Calculated properties

[r²SCAN+U] Sr2NiO3F (space group I4mm): computed electronic band gap = 0.00 eV
[DFT (r2SCAN)] orthorhombic Ir₄CuB₃ (space group Pmmm): C44 = 69.2 GPa, C55 = 82.6 GPa, C66 = 108 GPa
[r²SCAN+U] tetragonal K₂CeReO₆ (space group P4mm): effective mass of electrons = 2.20 m0
[r²SCAN shifted to the HSE06 gap] Ba2AcIrO6 (space group C2/m): principal refractive index at 589 nm (axis inclined 17° to c) = 2.36, n (E ∥ b, λ = 589 nm) = 2.39, 589 nm refractive index along an indicatrix axis inclined at 52° to a = 2.62
[r²SCAN+U] rhombohedral CaNi(SeO₄)₂ (space group R3̄): volume = 12.0 Å³/atom
[DFT (r2SCAN)] hexagonal Gd₂Fe₂I (space group P6₃/mmc): EFG Vzz (Gd) = 2.36 ×10²¹ V/m², asymmetry parameter of the electric field gradient at Gd = 0.00, magnitude of the Gd quadrupole coupling constant = 72.5 MHz, highest NQR transition frequency for Gd = 36.2 MHz, EFG Vzz (Fe) = 5.17 ×10²¹ V/m², asymmetry parameter of the electric field gradient at Fe = 0.00
[DFT (r2SCAN)] orthorhombic ScNi (space group Cmcm): EFG Vzz (Sc) = -0.57 ×10²¹ V/m², asymmetry parameter of the electric field gradient at Sc = 0.95, magnitude of the Sc quadrupole coupling constant = 3.01 MHz, highest NQR transition frequency for Sc = 0.583 MHz, EFG Vzz (Ni) = -4.27 ×10²¹ V/m², asymmetry parameter of the electric field gradient at Ni = 0.22
[r²SCAN+rVV10] CdSnSCl2 (space group Cmcm): C11 = 62.7 GPa, C12 = 26.7 GPa, C13 = 32.2 GPa, C22 = 34.1 GPa, C23 = 16.8 GPa, C33 = 47.8 GPa
[DFT (r2SCAN)] orthorhombic Ni₃Rh₂Cu (space group Fddd): electron occupation of the 3d subshell per nickel atom = 8.8, normalized first moment of the occupied Ni 3d projected density of states about EF = -2.13 eV, electron occupation of the 4d subshell per rhodium atom = 8.4, normalized first moment of the occupied Rh 4d projected density of states about EF = -3.01 eV, electron occupation of the 3d subshell per copper atom = 9.7, normalized first moment of the occupied Cu 3d projected density of states about EF = -2.94 eV
[DFT (r2SCAN)] cubic Ba₄MgSn₃O₁₂ (space group Im3̄m): ε″ (interband, 3 eV) = 0.02, ε″ (interband, 5 eV) = 0.76
[r²SCAN+rVV10] C20H20CuF6N4P (space group I-4): mn* parallel to the (001) plane = 4.2 m0, electron mass parallel to the c-axis = 11 m0
[r²SCAN+rVV10 shifted to the HSE06 gap] orthorhombic KTlHgSnTe₄ (space group I222): long-wavelength limit of the optical refractive index n∞ = 3.27, high-frequency dielectric constant = 10.7, index of refraction at 589 nm = 3.94, zero-frequency electronic birefringence Δn(0) = 0.380, birefringence Δn at 589 nm = 1.534, threshold energy for direct absorption of 1 per micrometer = 1.48 eV